Calculated properties

With PBEsol ΔSCF on r2SCAN geometries, we obtain for a La–H defect pair (La(Hf)–H(i)) in ordered Hf0.5Zr0.5O2 (No. 7) (polar orthorhombic phase, Hf and Zr in alternate (001) planes, charge 0, atom: Zr with 7 O at 2.03 to 2.32 Å, 3.8 Å from the defect) (remark: such values missed their lab check, which had only other elements) a core-level Zr 3d binding-energy shift (relative to the perfect crystal) of -0.16 eV.
Calculations on a C atom (bonded to 2 H and 2 C; one of 2 alike) of intact adsorbed BuOH on surface-hydroxylated m-HfO2(-111) (2.3 OH_t and 2.3 OH_br per nm²) (coverage 0.76 per nm²) with HSE06 ΔSCF on r2SCAN+rVV10 geometries (remark: not checked against measurements) yield a core-level C 1s binding-energy shift (relative to C bonded to 2 H and 2 C in gaseous BuOH, a mean over 2 such atoms) of 0.06 eV.
Calculations on the band of the umbrella of CH3 bonded to Si (3 modes per cell) at the reacting site before the step O-SiMe3* + TiCl4 → O-TiCl3* + SiMe3Cl (earlier: SiMe3(NMe2) binds at O-H and loses NMe2 as HNMe2) on (0001)-oriented α-Al2O3 with a hydroxylated surface (15.3 bridging OH sites/nm²) (1.4 nm² cell) with rev-vdW-DF2 (remark: not checked against measurements) yield an infrared intensity (per cell, field normal to the surface) of 28 km/mol.
With r2SCAN on r2SCAN+rVV10 geometries, we obtain for reacted O3 (split into O2 (on Pt) and O (on Pt)) on bare Pt(111) (coverage 0.94 per nm²) (remark: other products may be lower) a work function with the adsorbate of 5.97 eV.
With r²SCAN, we obtain for tetragonal P42/nmc ZrO2 co-doped with Nb on 6.25% of cation sites and N on 3.12% of anion sites (stress-free, one quasi-random Zr30Nb2O62N2 cell) (remark: the same calculation in r2SCAN+rVV10 missed its lab check) an energy relative to the polar Pca21 phase of 24.0 meV per formula unit.
Calculations on the gas-phase formation of Si(OH)4 and HF from SiF(OH)3 and H2O by protonolysis with transition-state theory with Eckart tunneling on r2SCAN-D4//ωB97X-D3(BJ) (remark: the same calculation in ωB97M-V missed its lab check on rates) yield a log10 of the rate constant in cm³ molecule⁻¹ s⁻¹ (100 °C, high-pressure limit) of -27.0, a log10 of the rate constant in cm³ molecule⁻¹ s⁻¹ (200 °C, high-pressure limit) of -24.4, a log10 of the rate constant in cm³ molecule⁻¹ s⁻¹ (300 °C, high-pressure limit) of -22.6 and a log10 of the rate constant in cm³ molecule⁻¹ s⁻¹ (400 °C, high-pressure limit) of -21.4.
With RPBE//r2SCAN+rVV10, we obtain for the etch step *Ga + *AsH2 + HF(g) → *Ga-F + AsH3(g) (HF turning AsH2 into AsH3, with its F going to Ga; once the site has reacted with 2 HF) on In0.5Ga0.5As(110) (clean surface) (1.46 nm² cell) (remark: not checked against measurements; a higher saddle may lie on the way; the alloy is an ordered stand-in; the saddle covers only a later part of the step; the saddle covers only part of the step) a reverse barrier (from the adsorbed products) of 0.14 eV.
With HSE06 on r2SCAN geometries, we obtain for SiGe (F-43m) at a substitutional Cd doping level of 7.3×10²⁰ cm⁻³ (Ge-site dopant fraction x = 3.12%) (ordered alloy, periodic array of neutral dopants, at the undoped r2SCAN lattice, no spin-orbit coupling) (remark: not checked against measurements; a negative gap means that bands overlap; its carriers are neither clearly free nor bound) a calculated gap between the doped cell's filled and empty bands (at the sampled k-points) of -0.396 eV.
With HSE06, we obtain for a V_O–N complex near the o-HfO2(100)/a-SiO2 interface (0.7 Å into the orthorhombic HfO2 from interface 1) (remark: one site in one model; a lower state of another sort isn't counted; the defect moves or rebonds away from this site; includes a wider rearrangement of the stack; its depth differs with its charge; not checked against measurements) a binding energy (positive if bound) relative to a free N atom (Fermi level at the VBM of orthorhombic HfO2) of 7.86 eV.
Calculations on an ordered monolayer of the carboxylic acid C19H38O2 (R-COOH → RCOO* + H*, R = octadecyl, H* on a surface anion) on bare tetragonal SrTiO3(001), TiO2-ended (3.3 molecules per nm², 1 per cell) with r2SCAN+rVV10 on rev-vdW-DF2 geometries (remark: not checked against measurements) yield a reaction energy per molecule (from the uncoated surface and the gas, negative if favourable) of -3.89 eV.
Calculations on an In atom (bonded to 6 O; 2.62 Å from the defect) at interstitial H (charge -1; as a hydroxyl; nearest metals In at 2.6 Å, In at 2.7 Å, In at 2.7 Å, In at 2.8 Å and In at 2.9 Å) in amorphous In-Ga-Zn oxide (In:Ga:Zn = 2:3:1) with LAK on r2SCAN geometries (remark: such values missed their lab check, which had only other elements; a learned potential made the glass; it may ionize in a larger cell; metals trap two of the electrons, and in HSE06 such forms are almost never as stable as charge +1; includes a lasting rearrangement of the glass) yield a quadrupole coupling C_Q of ¹¹⁵In of 150 MHz.
With harmonic transition-state theory on RPBE//rev-vdW-DF2, we obtain for on Mo(110), the step Mo(cyclo-C(CH2CH2)CHCHCHCH)(a) → Mo(a) + cyclo-C(CH2CH2)CHCHCHCH(a) (remark: an adsorbate's ring lies on the surface, and has nearly left its metal; the barrier may be far too high, as the path may not begin at the reactant's lowest pose) a log10 of the forward rate constant in s⁻¹ (200 °C) of 7.6, a log10 of the forward rate constant in s⁻¹ (300 °C) of 8.5 and a log10 of the forward rate constant in s⁻¹ (400 °C) of 9.1.
With HSE06, we obtain for near-interfacial Ag_i defect in an a-Al2O3/a-InGa3Zn2O8 stack (1.5 Å into the amorphous InGa3Zn2O8 from interface 2, bonded to 4 O at charge +3, bonded to 3 O + 1 Zn at charge +1) (remark: one site in one model; the defect moves or rebonds away from this site) a net spin moment (charge state +2) of 1 μB, a length of the Ag atom's shortest bond, to O (charge state +2) of 2.056 Å, an intrinsic atomic orbital (IAO) charge of the Ag atom (charge state +2) of 1.12 e and a largest Hirshfeld spin of one atom, on Ag (charge state +2) of 0.45 μB.
Calculations on the band of the antisymmetric deformation of CH3 bonded to N (the higher in wavenumber of 2 such; 3 modes per cell) at the reacting site after the step Si-H* + Hf(NEtMe)4 → Si-Hf(NEtMe)3* + HNEtMe on Si0.5Ge0.5(100)-(2×1) at 1 ML H coverage (one H on each dimer atom) (1.2 nm² cell) with PBEsol (remark: not checked against measurements; one random arrangement of the alloy; the product may have lower forms; rough, from few k-points) yield an infrared intensity (per cell, summed over both in-plane directions) of 25 km/mol.
Calculations on the reaction Si-Si + HCl → Si-Cl + H-Si of one molecule with one Si-Si bond in hydrogenated amorphous silicon (a-Si:H) containing 10% hydrogen (H12Si108 supercell) (at one 2.33 Å bond picked for a low transition state, with the attacked Si bonded to 4 Si, and the leaving Si to 4 Si at angles of 89°, 111° and 134° to the bond) with r2SCAN on r2SCAN+rVV10 geometries (remark: barely checked against measurements; a learned potential made the glass; other bonds change too; probably about 0.2 eV too low, to judge by coupled cluster on molecules) yield an activation barrier (from the molecule's lowest state beside the bond) of 0.61 eV.
Calculations on a Zn atom (bonded to 4 O at 1.94 to 2.15 Å) in amorphous In-Zn oxide (In:Zn = 1:5) (defect-free, quenched sample 5) with HSE06 on r2SCAN geometries (remark: such values missed their lab check; a learned potential made the glass) yield a quadrupole coupling C_Q of ⁶⁷Zn of -27.0 MHz.
With r2SCAN molecular dynamics, we obtain for a recoil event initiated on the nitrogen sublattice of BN (hexagonal BN structure, bonded to 3 B, 192-atom cell at 0 K, at r2SCAN+rVV10's lattice, kicked along [1 -0.27 -0.73 -0.74], 64° from pointing at a bonded neighbour, on a line that passes 0.7 Å from the B atom 4.0 Å ahead, one trajectory after a recoil of 29.7 eV) a time of the highest potential energy of 52.8 fs, a distance of the struck atom from its site (at the highest potential energy) of 2.67 Å, a closest B-B approach in the cell of 1.97 Å, a closest B-N approach in the cell of 1.19 Å and a closest N-N approach in the cell of 1.30 Å.
Calculations on a Pt-for-Si substitution (PtSi) in 4H-SiC (4H polytype, charge -1, spin 3/2, on the hexagonal site of Si, about C3v symmetry, nucleus: Si with 4 C at 1.87 to 1.89 Å, 6.19 Å from the atom with the most spin, mean of 3 alike) with HSE06 (remark: the isotropic part lacks core polarization) yield an isotropic ²⁹Si hyperfine coupling a of -2.34 MHz and an axial ²⁹Si hyperfine coupling b (A∥ = a + 2b) of -0.18 MHz.
With rev-vdW-DF2, we obtain for Si3H8 on Si-terminated CoSi2(111) with 0.7 iPr-DAD nm⁻² preadsorbed (1.49 nm² cell, iPr-dad: 1,4-diisopropyl-1,4-diazabutadiene) a net Bader charge on the adsorbate of -0.09 e, a work function change on adsorption of 0.17 eV and a highest harmonic wavenumber of the adsorbate of 2144 cm-1.
Calculations on a C atom (bonded to 3 Si at 1.87 to 2.00 Å and 1 P at 1.90 Å; bonded to the added P; 1.3 Å into the 4H-SiC from the interface at the Si face (0001) of 4H-SiC) at a Si dangling bond (backed by three C) with P in place of the Si (charge 0; 0.5 Å into the 4H-SiC from the interface at the Si face (0001) of 4H-SiC) in a stack of SiO2/4H-SiC (polar faces, model 3) with PBEsol ΔSCF on HSE06 geometries (remark: atoms' shifts narrowly missed their lab check; one small model of the interface) yield a core-level C 1s binding-energy shift (relative to the same atom without the defect) of 0.31 eV, an initial-state part of the C 1s shift (relative to the same atom without the defect) of 0.44 eV and a final-state (screening) part of the C 1s shift (relative to the same atom without the defect) of -0.13 eV.
With HSE06-D3(BJ)//r2SCAN+rVV10, we obtain for the etch step (*Ge)3Ge(NH2) + HCl(g) → (*Ge)2GeCl(NH2) + *GeH (HCl breaking the Ge-Ge back bond) on Ge(111) terminated with one H per outermost Ge atom (1.25 nm² cell) (remark: not checked against measurements; a proton is already shared or passed in the adsorbed state) an adsorption energy before reaction (negative if bound) of -0.73 eV.
With r²SCAN, we obtain for an O atom (bonded to 1 Ga and 3 Zn; 3.62 Å from the defect) at an O vacancy (charge 0; the missing O was bonded to 2 Ga and 1 Zn; nearest metals Ga at 1.2 Å, Ga at 1.7 Å, Zn at 2.7 Å, Ga at 3.1 Å and Zn at 3.3 Å) in Ga-Zn-O in the amorphous phase (Ga:Zn at. ratio 1:1) (remark: not checked against measurements; a learned potential made the glass; with the core hole its sign may differ) an initial-state O 1s binding-energy shift (relative to its element's mean in the defect-free film) of 0.28 eV and an initial-state O 1s binding-energy shift (relative to the same atom without the defect) of -0.18 eV.
Calculations on the reaction Al* + 3 F* + PEt3(g) → Al vacancy + AlF3(PEt3)(g) at a top Al atom (originally bonded to 5 F) on α-AlF3(01-12) at its fivefold site (1.92 nm² cell) with HSE06-D3(BJ)//r2SCAN+rVV10 (remark: not checked against measurements) yield an overall reaction energy per atom removed of 3.45 eV.
Calculations on Cu(P(CH3)3)Cp adsorbed on Al-terminated θ-CuAl2(001) precovered with 15.9 Al per nm² (1.83 nm² cell) with rev-vdW-DF2 yield a shortest bond from adsorbate Cu to surface Al of 2.39 Å, a shortest bond from adsorbate C to surface Al of 2.23 Å, a Cu-P bond length within the adsorbate of 2.32 Å, a longest C-P bond length within the adsorbate of 1.84 Å, a longest C-C bond length within the adsorbate of 1.46 Å and a Cu-C bond length within the adsorbate of 2.24 Å.